First-principles data

layered hexagonal (flat-constrained) Al0.75Sc0.25N anion-doped with O on 6.25% of anion sites and charge-compensated by vacancies on 2.08% of cation sites, clamped to the wurtzite phase's (0001) plane at -3% biaxial strain, one quasi-random Al35Sc12N45O3 cell | PBEsol (remark: not checked against measurements) | energy relative to the wurtzite film 462.5 meV per formula unit
monoclinic HfO2 in P21/c, F on O's site next to Sc on Hf's site, charge +1, spin 1/2, on the O site with 3 Hf at a mean 2.08 Å, about C1 symmetry, nucleus: O with 3 Hf at 2.04 to 2.19 Å, 2.69 Å from the atom with the most spin | HSE06 | isotropic ¹⁷O hyperfine coupling a -11.7 MHz | axial ¹⁷O hyperfine coupling b (A∥ = a + 2b) -11.1 MHz | quadrupole coupling eQVzz/h of ¹⁷O -1.61 MHz | field-gradient asymmetry η 0.87 | net spin on the atom (in its Voronoi cell) 0.063 electrons | net s spin on the atom (in its PAW sphere) 0.002 electrons
bare Ge(100), with buckled dimers (p(2×2)), C atom (in C2H6N; bonded to 3 H and N; one of 2 alike) of the adsorbed product of the step Zr(NMe2)4 → Zr(NMe2)3* + NMe2*, coverage 0.78 per nm² | PBEsol ΔSCF on r2SCAN+rVV10 geometries (remark: not checked against measurements; the product may have lower forms) | core-level C 1s binding-energy shift (relative to C bonded to 3 H and N in gaseous Zr(NMe2)4, a mean over 8 such atoms) -0.93 eV
amorphous Ga-Zn oxide (Ga:Zn = 5:1), O atom (bonded to 3 Ga at 1.82 to 1.97 Å), defect-free, quenched sample 4 | LAK on r2SCAN geometries (remark: such values missed their lab check; a learned potential made the glass) | quadrupole coupling C_Q of ¹⁷O 4.46 MHz